compound & case & method & remark & adsorption energy (negative if bound) [eV] \\
\hline
tBuNH2 adsorbed on hydroxylated α-Al2O3(0001), with 15.3 bridging OH per nm² & not dissociated, surface concentration 0.73E14 cm-2 & RPBE-D3//r2SCAN+rVV10 & not checked against measurements & -0.66 \\